First-principles data

SrCuGa2Al (I-4m2), Cd substituting for Ga, 1 in 10 by DFT (r2SCAN) -> ΔE_sub 0.65 eV
6R-tantalum(IV) selenide, Br dopant on a Se site (site 1 of 4), 1 in 16 by r²SCAN+D3(BJ) -> ΔE_sub -0.16 eV
monoclinic Al₇Y₃Zn₄ (C2/m), Mg dopant on a Zn site (9-fold site), 1 in 12 by r²SCAN+SOC (remark: doubtful: it includes the strain energy of another functional's geometry) -> ΔE_sub 0.88 eV
orthorhombic Bi₄HfZr₃ (Pmmn), Mg dopant on a Bi site (site 1 of 3), 1 in 16 by hybrid DFT (HSE06) -> ΔE_sub 1.05 eV
TiMo3N4 (P63/mmc), O substituting for N (next to 6 Mo), 1 in 16 by r²SCAN+D3(BJ)-ATM -> ΔE_sub -1.27 eV
trigonal indium monoantimonide (P3m1), Sn dopant on a Sb site, 1 in 18 by hybrid DFT (HSE06) (remark: doubtful) -> ΔE_sub 1.08 eV
Nb3Ir (Pm-3n), Re substituting for Nb, 1 in 24 by MACE-MPA-0 (machine-learned potential) -> ΔE_sub 0.54 eV
rhombohedral Au₂CaGa₂Zn₂ (R-3m), Ag dopant on a Zn site, 1 in 8 by PET-OMat-S (machine-learned potential) -> ΔE_sub -0.04 eV
Sc2Sn3Bi (I41/amd), Zn substituting for Sn (next to 2 Bi, 6 Sc and 4 Sn), 1 in 12 by DFT (PBEsol) (remark: doubtful: it relaxed to a cell whose proportions differ from the given one's by over 8%) -> ΔE_sub 0.55 eV
rhombohedral Ni₂Ti₂Zn₃ (R-3m), Co dopant on a Ni site, 1 in 8 by DFT (PBEsol) -> ΔE_sub 0.08 eV
YAgS2 (P212121), I substituting for S (site 2 of 2), 1 in 16 by SevenNet-l3i5 (machine-learned potential) -> ΔE_sub 0.70 eV
monoclinic S₇Y₅ (C2/m), Br dopant on a S site (site 2 of 4), 1 in 21 by DFT (PBEsol) -> ΔE_sub 0.80 eV
3R-silver indium oxide, Rh dopant on an In site, 1 in 7 by DFT (r2SCAN) -> ΔE_sub 2.17 eV
InB2P2As (P3m1), Se substituting for As, 1 in 4 by DFT (r2SCAN) -> ΔE_sub 1.27 eV
Ba2TiO4 (P21/c), Cs substituting for Ba (6-fold site), 1 in 8 by SevenNet-l3i5 (machine-learned potential) -> ΔE_sub 3.56 eV
La2Ru3CoGa4 (C222), Ir substituting for Ru (site 2 of 3), 1 in 9 by MACE-MPA-0 (machine-learned potential) -> ΔE_sub -0.81 eV
monoclinic Se₄TiZr (P2/m), Mg dopant on a Ti site, 1 in 4 by DFT (PBEsol) (remark: doubtful: it includes the strain energy of another functional's geometry) -> ΔE_sub 2.10 eV
IrSn (P-3m1), Pb substituting for Ir, 1 in 18 by MS-PBEl (remark: doubtful: it includes the strain energy of another functional's geometry) -> ΔE_sub 1.66 eV
monoclinic chromium difluoride dioxide (P2₁/c), Nb dopant on a Cr site, 1 in 8 by hybrid DFT (HSE06) (remark: doubtful: it includes the strain energy of another functional's geometry) -> ΔE_sub -2.43 eV
orthorhombic AlGa₃PSb₃ (Amm2), Ge dopant on a Sb site (next to 4 Ga), 1 in 12 by hybrid DFT (HSE06) (remark: doubtful: it includes the strain energy of another functional's geometry) -> ΔE_sub 0.85 eV
D03 triiron silicide, Pt dopant on a Fe site (next to 4 Fe and 4 Si), 1 in 24 by MACE-MPA-0 (machine-learned potential) -> ΔE_sub 0.01 eV
Fe7InN2 (Fm-3m), C substituting for N, 1 in 8 by DFT (r2SCAN) -> ΔE_sub 0.68 eV
monoclinic Pb₅Se₇Sn₂ (C2/m), P dopant on a Se site (site 4 of 4), 1 in 14 by hybrid DFT (HSE06) -> ΔE_sub 1.77 eV
monoclinic beryllium diphosphide (C2/c), vanadium dopant on a P site (site 1 of 5), 1 in 16 by DFT (PBEsol) -> ΔE_sub 3.76 eV
Mg4In3 (P63/m), Ag substituting for Mg (next to 9 In and 3 Mg), 1 in 16 by rev-vdW-DF2 (remark: doubtful: it includes the strain energy of another functional's geometry) -> ΔE_sub 0.06 eV
orthorhombic chromium antimony triselenide (Pnma), Hg dopant on a Sb site, 1 in 8 by rev-vdW-DF2 (remark: doubtful: it includes the strain energy of another functional's geometry) -> ΔE_sub 1.11 eV
ISY, Br dopant on a S site in a sheet, 1 in 12 by DFT (PBEsol) -> ΔE_sub 1.26 eV
tetragonal BCu₂Rh₄Sc₂ (I4/mmm), C dopant on a B site, 1 in 4 by DFT (r2SCAN) -> ΔE_sub 1.12 eV
orthorhombic CuSr (Pnma), Hf dopant on a Sr site (7-fold site), 1 in 16 by BEEF-vdW (remark: doubtful: it includes the strain energy of another functional's geometry) -> ΔE_sub 1.63 eV
tetragonal Mo₆NbTi (P4/mmm), Mn dopant on a Mo site (site 2 of 3), 1 in 24 by GAM -> ΔE_sub 1.18 eV
wolframite-type MgWO4 (P2/c), Sc substituting for Mg, 1 in 4 by DFT (PBEsol) -> ΔE_sub -0.99 eV
tetragonal CaMg₈ (I4/mmm), Cd dopant on a Mg site (next to 1 Ca and 11 Mg), 1 in 24 by optPBE-vdW -> ΔE_sub -0.31 eV